Simulation summary

formula & symmetry & system & theory & remark & result \\
\hline
PbBa$_2$F$_6$ & Immm, No. 71 & - & r2SCAN meta-GGA & - & formation energy -3.64 eV per atom \\
ordered In$_{0.5}$Ga$_{0.5}$F$_3$ & P$\bar{3}$1c, No. 163 & neutral In vacancy (VIn), 48-atom host supercell, chemical potentials taken from the elemental phases & PET-OMat-S (machine-learned potential) & - & formation energy 12.70 eV \\
Sr2Ni4SnSb3 & P-4m2 & neutral Sn-on-Sr antisite, 30-atom cell, from the pure elements & PET-OMat-S (machine-learned potential) & - & formation energy 2.47 eV \\
(100) CrK$_2$FrO$_4$ surface & I$\bar{4}$2m, No. 121 & 9.6 Å thick layer & HSE06 hybrid DFT & - & magnetic moment 0.12 μB per atom \\
Sn$_2$PtLa & P2$_1$/m, No. 11 & K substitutional on La (KLa) (15-fold site), sublattice concentration 1/8 & r2SCAN meta-GGA & - & density of states within about 0.4 eV of the Fermi level 0.359 states/eV per atom \\
Co2AlGe2 & - & (0001) film, about 9 Å thick (on the ordered crystal's own axes), with Sn for the outermost Ge & DFT (PBEsol) & - & mean distance to the nearest neighbour 2.410 Å; height between the outermost atoms 8.431 Å; distance from a replaced site to the nearest atom of the rest of the film 2.577 Å \\
MoW$_2$TaS$_8$ & Cm, No. 8 & - & HSE06+D3(BJ) & - & density of states within about 0.4 eV of the Fermi level 0.182 states/eV per atom \\
V$_2$Zr$_3$C$_5$ & R$\bar{3}$m, No. 166 & Ti substitutional on Zr (Ti$_{\mathrm{Zr}}$) (site 2 of 2), sublattice concentration 1/12 & r2SCAN+SOC & doubtful: the cells may differ in a second way, such as a distortion that only some of them made, so their differences needn't come from the stated change & density of states within about 0.4 eV of the Fermi level 0.281 states/eV per atom \\
HfBe$_2$ & P6/mmm, No. 191 & - & SCAN+rVV10 & - & volume 12.8 Å³ per atom \\
Sn$_3$PdLa$_3$Ge$_2$ & P31m, No. 157 & - & r2SCAN meta-GGA & - & lattice constant a 7.734 Å; lattice constant c 4.443 Å \\
SnSc$_6$GeN & F$\bar{4}$3m, No. 216 & - & HSE06 hybrid DFT & doubtful: it includes the strain energy of another functional's geometry & formation energy -0.85 eV per atom \\
Ga$_3$Ni$_2$Co$_2$Hf & P$\bar{4}$m2, No. 115 & - & r2SCAN meta-GGA & - & density of states within about 0.4 eV of the Fermi level 0.686 states/eV per atom \\